Compound, System, Theory, Remark, Work function [eV]
tin ditelluride (SnTe2), 2D form, r2SCAN+D3(BJ), -, 5.17
VTe2, "sheet, two layers, turned 180°, Te over V", rev-vdW-DF2, -, 5.20
Ti2Te2P, "2D form, bilayer, 180° twist, Te on top of Te", rev-vdW-DF2, -, 5.14
tantalum(IV) sulfide (TaS2), "2D form, double layer, interlayer rotation 180°, S at the Ta top site", PBE+D3(BJ), -, 5.92
tantalum diselenide (TaSe2), 2D form, SCAN, -, 5.52
Cd2AsBr, "sheet, two layers, parallel, Cd over Cd", DFT-LDA, doubtful, 4.80
germanium diselenide (GeSe2), "2D form, bilayer, 0° twist, Se over deeper-lying Se", PBE+D3(BJ), -, 5.53
HgGeSe2, "2D form, two monolayers stacked with a 180° twist, selenium over hollow sites", rev-vdW-DF2, doubtful, 5.75
niobium disulphide (NbS2), "2D form, two monolayers in the same orientation, sulfur above niobium", DFT (PBE), -, 5.46
titanium diselenide (TiSe2), "2D form, bilayer, parallel stacking, Se over Se", DFT-LDA, doubtful, 5.61
AuInSe2, "2D form, double layer, interlayer rotation 180°, Au at the Se top site", PBE+D3, doubtful, 4.20
TiSSe, "2D form, two monolayers in the same orientation, selenium above titanium", DFT-LDA, doubtful, 5.73
Tl2O, "sheet, two layers, turned 180°, Tl over Tl", PBEsol+D3(BJ), doubtful, 4.53
titanium(IV) sulfide (TiS2), 2D form, PBE+D3(BJ), -, 5.71
ScBiSe2Te, "sheet, two layers, turned 180°, Te over a deeper Se", PBE+D3(BJ), doubtful, 3.89
SnSTe, 2D form, rev-vdW-DF2, doubtful, 5.74
In2Te3, "sheet, two layers, turned 180°, Te over Te", r2SCAN+D3(BJ), -, 5.57
GeSb2Se4, "sheet, two layers, parallel, Se over a deeper Se", DFT (PBE), doubtful, 5.59
Cd2AsI, "2D form, 2L, θ = 0°, I-over-hollow registry", DFT-LDA, doubtful, 4.55
CdSiSeTe2, 2D form, DFT-LDA, doubtful, 4.85
Cd2PCl, "sheet, two layers, turned 180°, Cd over Cd", PBE+D3(BJ), doubtful, 4.54
GeBi2SeTe3, "sheet, two layers, parallel, Te over Bi", DFT (PBEsol), doubtful, 4.21
chromium diselenide (CrSe2), 2D form, rVV10, -, 5.68
PbGeSe2Te, "2D form, bilayer, 180° twist, Se on top of Se", rVV10, doubtful, 5.98
NbSSe, 2D form, rSCAN, doubtful, 6.02
boron antimonide (BSb), "2D form, bilayer, 180° twist, Sb on top of Sb", LDA+SOC, doubtful, 4.58
cobalt iodide (CoI2), "2D form, bilayer, 180° twist, I on top of I", DFT-LDA, -, 4.76
ZrSeTe, "2D form, double layer, interlayer rotation 180°, Se at the Te top site", DFT-LDA, -, 5.20
HfSTe, 2D form, MS2, -, 4.75
B2S2Te, "sheet, two layers, parallel, S over a deeper S", PBE+D3(BJ), -, 3.68
PbTl2GeTe2, "sheet, two layers, turned 180°, Te over Te", optB88-vdW, -, 5.18
Al2PbGeI2, "sheet, two layers, turned 180°, I over Al", DFT-LDA, doubtful, 4.15